DFT results

Within r²SCAN, Zn2Pd6P in #189 is found to have a mean Bader basin volume (Pd) of 16.0 Å³, a mean Bader basin volume (Zn) of 11.3 Å³ and a mean Bader basin volume (P) of 11.7 Å³.